DFT-PBEsol gives Al2CuY (Cmcm, orthorhombic) an E_form of -0.47 eV/atom.
DFT-r2SCAN gives TlAu3Sc4 (R-3m, rhombohedral) (3 GPa) an atomic volume of 19.7 Å³/atom.
WC gives AgIn2Sn (P4mm) (remark: doubtful) a ⟨vF⟩ of 8.395 10⁵ m/s.
PET-OMAD-S (machine-learned potential) predicts that Ba2Nb2O7 (C2/m) (remark: without LO-TO splitting) has a highest optical phonon frequency at Γ of 870 1/cm.
DFT-r2SCAN predicts that ordered In0.5Al0.5P0.25Sb0.25As0.5 (Pm, monoclinic) has a Γ-point frequency of the computational cell's topmost phonon branch of 383.0 1/cm and an alloy formation enthalpy from the Pmm2 parent compounds In2Al2PAs3 and In2Al2PSb3 of 18.77 meV per atom.
DFT-HSE06 predicts that AlGa3N3As (P3m1, trigonal) (remark: without LO-TO splitting) has a highest optical phonon frequency at Γ of 740 1/cm.
DFT-r2SCAN predicts that Al2B3N5 (Imm2) has a calculated bandgap energy of 3.75 eV.
LDA (VWN) predicts that MoTaS3Te (P3m1, trigonal) has a magnetization M of 0.00 μB/atom.
rSCAN predicts that AuRuNb6 (Pm-3, cubic) has an electronic DOS in a window of about ±0.2 eV centered on the Fermi energy of 0.719 states/eV per atom.
DFT-PBEsol predicts that ZnNb3 (Pm-3n, cubic) has a length of lattice vector a of 5.107 angstrom, a ρ_calc of 8.581 g/cm³ and an average nearest-neighbour interatomic distance of 2.629 angstrom.
TASK gives CaMgC3 (Pmn21) a harmonic mean of the directional hole effective masses of 1.251 mₑ.
PET-OMAD-S (machine-learned potential) gives ordered ZnS0.5Se0.5 (P-4m2, tetragonal) an atomic volume of 20.7 Å³/atom.